Simulation summary

GeSe2 (germanium(IV) selenide) (P-3m1), freestanding sheet, 1-layer by PBE+D3(BJ) -> density of states within about 0.2 eV of the Fermi energy 0.297 states/eV per atom
MoNi4V (C2/m), (100) surface plane, 8.4 Å slab by DFT (PBEsol) -> density of states within about 0.2 eV of the Fermi energy 1.002 states/eV per atom